Task: estimate the r2SCAN result for Sn-doped Σ7 (21-30)[0001] symmetric tilt grain boundary of hcp Ru (A = 0.61 nm² per solute) (remark: not checked against measurements; the host has moments that may be an artifact).
Answer: free surface segregation energy E<sub>seg</sub> (bulk Ru substitutional reference, most stable site on either fracture surface, exothermic negative) -2.92 eV